Calculated properties

- GaInMn$_{6}$N$_{2}$ (space group P4/mmm), (001)-plane biaxial strain: -4.5%, cell clamped out of plane: GGA-PBEsol density of states within about 0.2 eV of the Fermi level 0.734 states/eV per atom, spin polarisation near the Fermi level -19.38 %, largest spin moment on one atom 1.621 μB, energy relative to the unstrained cell 96.50 meV/atom, mean in-plane stress, positive in tension -35.92 GPa
- AlAsBi$_{3}$Ga$_{2}$In (space group Cm), -1% uniaxial strain parallel to [010]: r²SCAN (remark: doubtful) density of states within about 0.2 eV of the Fermi level 0.040 states/eV per atom
- CHfNTi (space group P4/mmm), +0.8% uniaxial strain parallel to [001]: r²SCAN density of states within about 0.2 eV of the Fermi level 0.299 states/eV per atom, mean Fermi velocity 6.617 10⁵ m/s, energy relative to the unstrained cell 1.243 meV/atom, uniaxial stress, positive in tension 4.284 GPa
- Al$_{2}$AuBi$_{2}$ (space group C2/c), +0.5% uniaxial strain parallel to [001]: GGA-PBE density of states within about 0.2 eV of the Fermi level 0.355 states/eV per atom
- Ag$_{3}$In$_{2}$Sn (space group P4/mmm), +2.25% uniaxial strain parallel to [100]: LDA density of states within about 0.2 eV of the Fermi level 0.361 states/eV per atom, uniaxial stress, positive in tension 0.701 GPa
- gamma-CuTi, (001) biaxial strain, ε = +1.5%: GGA-PBEsol density of states within about 0.2 eV of the Fermi level 0.606 states/eV per atom, mean Fermi velocity 3.792 10⁵ m/s, energy relative to the unstrained cell 2.729 meV/atom, mean in-plane stress, positive in tension 2.714 GPa
- IrPdSi$_{2}$ (space group Pmn2$_{1}$): LDA density of states within about 0.2 eV of the Fermi level 0.192 states/eV per atom
- CoGeNiSi (space group Pmm2), (010) biaxial strain, ε = +2.4%: r²SCAN density of states within about 0.2 eV of the Fermi level 0.566 states/eV per atom, mean Fermi velocity 2.920 10⁵ m/s
- Hf$_{6}$NiSb$_{2}$ (space group P$\bar{6}$2m), (0001) biaxial strain, ε = -0.5%: rSCAN density of states within about 0.2 eV of the Fermi level 0.541 states/eV per atom
- Mo$_{2}$NbTa (space group Fm$\bar{3}$m): GGA-PBEsol density of states within about 0.2 eV of the Fermi level 0.586 states/eV per atom
- GeNiPt$_{3}$Si$_{3}$ (space group Pm), (010) biaxial strain, ε = -3.6%: PBEsol+SOC density of states within about 0.2 eV of the Fermi level 0.295 states/eV per atom
- AuInSb$_{2}$ (space group P3m1): GGA-PBE density of states within about 0.2 eV of the Fermi level 0.520 states/eV per atom, mean Fermi velocity 6.532 10⁵ m/s
- Cu$_{5}$Ni$_{3}$ (space group P2/m): revPBE (remark: doubtful) density of states within about 0.2 eV of the Fermi level 0.915 states/eV per atom
- Hf4ZnSn (space group C2/m), -3% biaxial strain in the (001) plane: GGA-PBEsol density of states within about 0.2 eV of the Fermi level 0.530 states/eV per atom, energy relative to the unstrained cell 15.92 meV/atom, mean in-plane stress, positive in tension -3.899 GPa
- CoOPtSe (space group R3m): optB88-vdW (remark: doubtful) density of states within about 0.2 eV of the Fermi level 0.436 states/eV per atom
- PbTe$_{2}$Zn (space group R$\bar{3}$m), under 4 GPa pressure: GGA-PBE density of states within about 0.2 eV of the Fermi level 0.203 states/eV per atom, mean Fermi velocity 6.246 10⁵ m/s